Computed values

Crystal  System  Method  Remark  Result
solution reaction HCl + W(O)2(OH)(NHW(O)2(OH)) → W(O)2(OH)(NH2) + W(O)2Cl(OH) (solvent: water)  solutes in molecular (undissociated) form, 1 M in pure water, implicit solvation only  ωB97M-V/C-PCM//B3LYP-D4  checked against only a few measurements  ΔG of reaction (25 °C) -55.2 kJ mol⁻¹
aqueous reaction H2O + H16GeOSi9 (SMILES O[Si]12[SiH2][SiH]3[SiH2][SiH]([SiH2][SiH]([SiH2]3)[GeH2]1)[SiH2]2) → H18GeO2Si9 (SMILES O[Si]1(O)[SiH2][SiH]2[SiH2][SiH]([GeH3])[SiH2][SiH]([SiH2]2)[SiH2]1)  solutes in molecular (undissociated) form, 1 M in pure water, implicit solvation only  PBE0-D3(BJ)/SMD//B3LYP-D4  checked against only a few measurements  ΔG of reaction (25 °C) -22.6 kJ mol⁻¹
aqueous reaction with reactants NH2OH and Si(SiH3)4 and products Si(ONH2)(SiH3)3 and SiH4  solutes in molecular (undissociated) form, 1 M in pure water, implicit solvation only  PBE0-D3(BJ)/SMD//B3LYP-D4  checked against only a few measurements  ΔG of reaction (25 °C) -20.4 kJ mol⁻¹
the aqueous reaction S(O)2(OH)(OOH) + GeH(GeH3)3 → H2SO4 + GeH(GeH3)2(OGeH3)  undissociated molecules at 1 mol/L in pure water, no explicit solvent  ωB97M-V/SMD//B3LYP-D4  checked against only a few measurements  ΔG of reaction (25 °C) -357.6 kJ mol⁻¹; electronic energy of reaction -360.2 kJ mol⁻¹